Calculated properties

Na<sub>2</sub>Ga<sub>2</sub>TeSe<sub>3</sub> in #5 by r2SCAN+rVV10 => mean Bader charge (Na) 0.85 e, mean Bader charge (Ga) 1.01 e, mean Bader charge (Te) -0.81 e, mean Bader charge (Se) -0.98 e
KRaBiTeO<sub>6</sub> in #129 by r²SCAN => mean Bader charge (K) 0.86 e, mean Bader charge (Ra) 1.64 e, mean Bader charge (Bi) 2.07 e, mean Bader charge (Te) 3.37 e, mean Bader charge (O) -1.32 e
Zr<sub>2</sub>Ti<sub>2</sub>Co in #12 by r²SCAN => mean Bader charge (Zr) 0.68 e, mean Bader charge (Ti) 0.32 e, mean Bader charge (Co) -1.99 e
SrTa<sub>2</sub>O<sub>3</sub>(PO<sub>4</sub>)<sub>2</sub> in #166 by r²SCAN => mean Bader charge (Sr) 1.73 e, mean Bader charge (Ta) 3.12 e, mean Bader charge (P) 3.89 e, mean Bader charge (O) -1.43 e